First-principles data

crystal, space group, theory, energy of formation [eV per atom]
PdAsSe, P213, r2SCAN+rVV10, -0.40